## pristine Ru(0001), surface Ru atom (bonded to H and 9 Ru; level with the adsorbate-free surface's top heavy atom; one of 2 alike) beside the adsorbed product of the step RuCp2 → C10H9Ru* + H* (RuCp2 dissociates at a C-H bond of a ring), at a coverage of 0.99/nm²
r²SCAN+rVV10 results
remark: the product may have lower forms
Ru-H bond distance: 1.90 Å
lower end of the Ru–Ru bond-length range: 2.58 Å
longest Ru–Ru bond length: 2.73 Å

## a-InZnO (In:Zn = 1:1), O atom (neighbours Zn at 2.06 Å (which has 4 O), Zn at 2.15 Å (5 O), In at 2.18 Å (6 O), In at 2.28 Å (5 O); 2.84 Å from the defect) at an O vacancy (charge +1; the missing O was bonded to 2 In and 1 Zn; nearest metals In at 1.9 Å, In at 2.0 Å, Zn at 2.1 Å, Zn at 3.4 Å and Zn at 3.4 Å)
LAK on r²SCAN geometries results
remark: a learned potential made the glass; it may ionize in a larger cell; this form is never the stable one in HSE06
spin-up minus spin-down s-electron count in the atomic PAW sphere: 0.009 electrons
atomic p spin population (PAW sphere): 0.070 electrons

## tetragonal zirconia, substitutional sulfur impurity at the oxygen site (S_O), atoms exchanged with reservoirs of the pure elements
HSE06 results
remark: an unsure finite-size correction; not checked against measurements
formation energy at the VBM for charge state +6: -10.32 eV

## hydroxyl-covered (0001) face of alpha-Al₂O₃ bearing 15.3 bridged OH groups per square nanometre, surface O atom (bonded to H and 2 Al, and to In of the adsorbate; donating 2 H bonds to O; 0.1 Å above the adsorbate-free surface's top heavy atom) beside the adsorbed product of the step O-H* + InMe3 → O-InMe2* + CH4, at a coverage of 0.73/nm²
r²SCAN on r²SCAN+rVV10 geometries results
remark: the product may have lower forms
ground-state Bader charge of O: -1.49 e
Bader charge of O with the core hole (hole charge included): -1.09 e

## hydrogen-occupied oxygen vacancy (one H) in amorphous InGaZnO₄, Ga–H configuration (1.56 Å), 2.82 Å between H and the closest O, charge state q = 0
r2SCAN results
remark: a learned potential made the glass
H Bader charge: -0.40 e

## OH adsorbed on Rh(211), periodic surface cell of 1.07 square nanometres
rev-vdW-DF2 results
remark: the surface itself rearranges; at best metastable in rev-vdW-DF2
ΔE_f per adsorbate at 17.8 nm^-2 vs. H₂O(g) and H₂(g), mean: 0.18 eV

## bare Mo(110) surface, reaction MoOCl4 → MoOCl3* + Cl* at a full inhibitor layer of butylphosphonic acid (bound by BuPO3H2 → PC4H10O3* + ½ H2; 5.9 per nm²), less one molecule per cell,, 1.54 nm² periodic slab model
r²SCAN+rVV10 results
remark: not checked against measurements; a product has no bond to the surface, and might desorb; the inhibitors move aside, over an unknown barrier; the reference layer relaxed to a lower form
final-state energy with products adsorbed, relative to reactants at infinite separation: -2.44 eV

## gas-phase dissociative electron attachment e⁻ + SiH2(OEt) → SiH2 + OEt⁻
r²SCAN-D4//ωB97X-D3(BJ) results
remark: not checked against measurements
reaction threshold energy from thermochemistry at 0 K: 2.33 eV

## bare CoSi2(111), ending in a Si-Co-Si trilayer, surface Co atom (bonded to 7 Si, and to Br of the adsorbate; 0.5 Å below the adsorbate-free surface's top heavy atom; one of 2 alike) beside reacted Br2 (split into 2 × Br (on Co and Si)), coverage 0.91 per nm²
RPBE ΔSCF on r²SCAN+rVV10 geometries results
remark: its lab check passed, but had no case like this; its calibration, in a metal, may not carry over; other products may be lower
binding energy of the Co 2p3/2 photoemission line (zero at the Fermi level, calibrated using one measured line): 778.29 eV

## In₂O₃ (amorphous), O atom (neighbours In at 2.07 Å (which has 5 O), In at 2.17 Å (6 O), In at 2.24 Å (6 O); 2.66 Å from the defect) at an O vacancy (charge +2; the missing O was bonded to 4 In; nearest metals In at 2.1 Å, In at 2.2 Å, In at 2.3 Å, In at 2.7 Å and In at 3.5 Å)
HSE06 on r²SCAN geometries results
remark: such values missed their lab check; a learned potential made the glass; the structure isn't a minimum in HSE06; includes a lasting rearrangement of the glass
electric quadrupole coupling constant C_Q of the O-17 nucleus: 4.60 MHz
quadrupolar asymmetry parameter η_Q: 0.70

## rutile TiO₂ codoped with 1 Gd_Ti and 1 Ta_Ti per 8 f.u., most stable configuration found, fully relaxed cell, P1 symmetry, parent rutile axes a ≤ b, monodomain response at 0 K and fixed strain
LDA results
remark: the same calculation in r2SCAN+rVV10 missed its lab check; the cell is polar, so this may be a frozen ferroelectric's response; undoped rutile TiO2 comes out much too soft
isotropic average of the static dielectric tensor: 95.9
ε_s along a: 94.2
static relative permittivity along the b axis: 100
c-axis static κ: 93.6

## dissociative ionization of gas-phase TiClBr₂ by electron impact to give TiBr₂⁺ + Cl + 2e⁻
CCSD(T)//ωB97X-D3(BJ) results
remark: not checked against measurements
reaction threshold energy from thermochemistry at 0 K: 12.50 eV

## gas-phase dissociative electron attachment e⁻ + AlPhCl → AlPh + Cl⁻
CCSD(T)//ωB97X-D3(BJ) results
remark: not checked against measurements
reaction threshold energy from thermochemistry at 0 K: 0.03 eV

## Ti–Ir pair (neutral atoms, isolated), lowest electronic state found, relative to the separated-atom limit
scalar-relativistic ωB97M-V results
remark: not checked against measurements; lacks spin-orbit coupling, which matters here
pair interaction energy at an interatomic distance of 1.6 Å: 0.566 eV
pair interaction energy at an interatomic distance of 1.8 Å: -2.884 eV

## NH₂/NH-terminated β-Si₃N₄(0001) (6.0 NH₂ nm⁻², 6.0 NH nm⁻²), band of the antisymmetric N-H stretch of weakly hydrogen-bonded NH2 bonded to Si (2 modes per cell) at the reacting site before the step N-H* + SiMe3Cl → N-SiMe2Cl* + CH4, slab model with a cell area of 1.5 nm²
rev-vdW-DF2 results
average length of the stretching bonds: 1.021 Å

## N_O defect in a-In-Zn-O (In/Zn = 5/1), site: O, original bonds: O–Zn 1.87 Å, O–Zn 1.91 Å, O–In 2.03 Å
DD-PBE0 results
remark: a learned potential made the glass; not checked against measurements, and a related check on crystals missed; one site in one model
transition level (+1/-1) below E_c: 0.32 eV
transition level (+1/-1) above E_v: 2.33 eV

## outward migration of sulfur at Ir(111), S coverage 1.7 nm⁻², lowest-energy subsurface site (depth ≤ 2.15 Å) → lowest-energy adsorption site
BEEF-vdW on rescaled rev-vdW-DF2 geometries results
remark: not checked against measurements; metastable, as a structure with a displaced host atom lies lower
overall activation barrier E_a (not ZPE-corrected): 0.03 eV

## Ti-doped m-ZrO₂ (P21/c), 6.25 cat% Ti, zero pressure, one Zr₃₀Ti₂O₆₄ SQS
r²SCAN+rVV10 results
remark: not checked against measurements
⟨ε_∞⟩: 5.00

## α-cristobalite SiO₂(101) slab bearing 4.9 single silanols (≡Si-OH) per square nanometer of surface, band of the rock of CH3 bonded to N (mixed with the rock of CH3 bonded to C; rock of CH2 bonded to C and N; the higher in wavenumber of 2 such; 3 modes per cell) at the reacting site after the step O-H* + Hf(NEtMe)4 → O-Hf(NEtMe)3* + HNEtMe, slab model with a cell area of 1.6 nm²
r²SCAN+rVV10 results
remark: such values missed their lab check in r2SCAN+rVV10; the product may have lower forms
ω_harm (lowest mode of the band): 1219 cm-1
harmonic wavenumber of the highest mode in the band: 1250 cm-1

## rock-salt Al₀.₈₃Sc₀.₁₇N doped with 8.33 at.% Y (cation basis), zero pressure, one Al₃₆Sc₈Y₄N₄₈ SQS
LDA results
remark: the same calculation in HSE06 missed its lab check
calculated bandgap (counting any defect levels): 1.36 eV

## an isolated pair of neutral Ar and Ta atoms, lowest electronic state found, relative to the separate atoms
scalar-relativistic r²SCAN results
remark: not checked against measurements; lacks spin-orbit coupling, which matters here
pair interaction energy at an interatomic distance of 1 Å: 141.3 eV
pair interaction energy at an interatomic distance of 1.1 Å: 93.20 eV
pair interaction energy at an interatomic distance of 1.2 Å: 62.11 eV
pair interaction energy at an interatomic distance of 1.3 Å: 41.89 eV
pair interaction energy at an interatomic distance of 1.4 Å: 28.37 eV
pair interaction energy at an interatomic distance of 1.5 Å: 19.26 eV

## amorphous HfO2 with 6.7 OH per nm², reaction O-H* + Hf(NMe2)4 → O-Hf(NMe2)3* + HNMe2 (Hf(NMe2)4 = tetrakis(dimethylamido)hafnium) at a full inhibitor layer of pyrrole (bound by pyrrole + OH* → C4H4N* + H2O; 3.3 per nm²), less one molecule per cell,, 1.19 nm² cell
optB88-vdW//r²SCAN+rVV10 results
remark: not checked against measurements; one patch of a glass that a learned potential made; the top may be a constrained point on the way into the layer
apparent activation energy relative to the separated reactants: -1.22 eV
inhibitor-induced shift in transition-state energy (inhibited minus uninhibited surface, each at its best site): 0.80 eV

## the gas-phase dissociative ionization e⁻ + Fe(C4H6)(CO)3 → Fe(CO)3⁺ + 1,3-C4H6 + 2 e⁻, ligand: butadiene
ωB97M-V//ωB97X-D3(BJ) results
remark: not checked against measurements; far from the other functionals
reaction threshold energy from thermochemistry at 0 K: 8.95 eV

## 4H-SiC (P63mc), Ca migration by the interstitial mechanism, path: the lowest for long-range travel within one plane, charge +2
r2SCAN results
remark: a rival form or path lies close; not checked against measurements
activation energy for migration under hydrostatic strain, volume change -1.5%: 2.876 eV
activation energy for migration under hydrostatic strain, volume change +1.5%: 2.667 eV
activation energy for migration under -2% biaxial strain in the (001) plane: 2.698 eV
activation energy for migration under +2% biaxial strain in the (001) plane: 2.843 eV
migration energy at -1% strain under uniaxial stress along [100], most favorable orientation: 2.752 eV
migration energy at +1% strain under uniaxial stress along [100], most favorable orientation: 2.782 eV

## gas-phase ion-pair process e⁻ + SiCl(OH)₂ → SiCl(OH)⁺ + OH⁻ + e⁻
PBE0-D3(BJ)//ωB97X-D3(BJ) results
remark: not checked against measurements
reaction threshold energy from thermochemistry at 0 K: 11.16 eV

## AlB2-type vanadium diboride
PBEsol results
remark: not checked against measurements
ballistic conductance per unit area across the (0001) plane: 1.17 ×10¹⁵ S/m²
ballistic conductance per unit area across the (101̄0) plane: 1.02 ×10¹⁵ S/m²
ballistic conductance per unit area across the (112̄0) plane: 1.02 ×10¹⁵ S/m²
ballistic conductance per unit area across the (101̄1) plane: 1.06 ×10¹⁵ S/m²
average Sharvin conductance per unit area over all plane orientations: 1.06 ×10¹⁵ S/m²

## amorphous Ga-Zn oxide (Ga:Zn = 1:1), Ga atom (neighbours O at 1.81, 1.85, 1.93 and 1.97 Å; nearest metal Ga at 3.07 Å; 2.13 Å from the defect) at an O vacancy (charge +1; the missing O was bonded to 1 Ga and 3 Zn; nearest metals Zn at 1.9 Å, Zn at 2.0 Å, Zn at 2.1 Å, Ga at 2.1 Å and Ga at 3.2 Å)
HSE06 on r²SCAN geometries results
remark: not checked against measurements; a learned potential made the glass; this method's Ga and In couplings were 30 to 70% too small in two measured radicals; the isotropic part lacks core polarization; this form is never the stable one in HSE06
isotropic hyperfine parameter for ⁶⁹Ga: 55.1 MHz
smallest-magnitude ⁶⁹Ga A-tensor principal value: 50.9 MHz
intermediate-magnitude principal value of the ⁶⁹Ga hyperfine tensor: 51.4 MHz
principal ⁶⁹Ga hyperfine coupling constant of largest magnitude: 63.1 MHz

## CH₃N* dissociation into CH₃* and N* on the Si-terminated C49-TiSi₂(021) surface (a < c < b)
rev-vdW-DF2 results
remark: not checked against measurements
energy change of the surface reaction, each species adsorbed on its own: -0.73 eV

## α-gallium oxide, interstitial lithium (Liᵢ), with Δμ_Li = 0 eV relative to the elemental phase
r²SCAN with HSE06 band edges + a hydrogenic model with r²SCAN's band mass results
remark: a lower state may be missing; not checked against measurements
formation energy at the VBM for charge state 0: 0.43 eV

## dissociative ionization of gas-phase SbHCl₂ by electron impact to give SbCl₂⁺ + H + 2e⁻
PBE0-D3(BJ)//ωB97X-D3(BJ) results
remark: not checked against measurements
reaction threshold energy from thermochemistry at 0 K: 10.82 eV

## C vacancy near the interface of SiO2 on 4H-SiC(11-20), site coordinated to 4 Si in the 4H-SiC layer, at a distance of 3.8 Å from interface 1
r2SCAN results
remark: one site in one model; shallow levels aren't counted
q(E_F = E_VBM), 4H-SiC: 2 e
equilibrium defect charge with E_F aligned to the bottom of the conduction band of 4H-SiC: -2 e

## Ru(C2H5)Cl(CO)3 adsorbed on Al-terminated RuAl(100)
optB88-vdW//rev-vdW-DF2 results
remark: the same calculation in rev-vdW-DF2 missed its lab check; some starts fell apart, so it may be short-lived
formation energy E_f with respect to solid ruthenium and gaseous CH₄, H₂O, HCl and H₂: 3.77 eV